Crystal; Space group; Theory; Offset of the lowest direct gap above the band gap computed with DD-r²SCANH [eV]
Hg2GeSe4; I-4; DD-r2SCANH with spin-orbit coupling; 0.00
monoclinic Cs2NaBP2; #12; DD-r2SCANH with spin-orbit coupling; 0.21
monoclinic AgBiO2; #11; DD-r2SCANH with spin-orbit coupling; 0.62
ZnGeAsP; Cc; DD-r2SCANH with spin-orbit coupling; 0.03
tetragonal LuBi2O4I; #123; DD-r2SCANH with spin-orbit coupling; 0.28
rhombohedral Cs4MgBr6; #167; DD-r2SCANH with spin-orbit coupling; 0.00
rhombohedral Ba2ThSnO6; #148; DD-r2SCANH with spin-orbit coupling; 0.71
rhombohedral La2OSeF2; #166; DD-r2SCANH with spin-orbit coupling; 0.29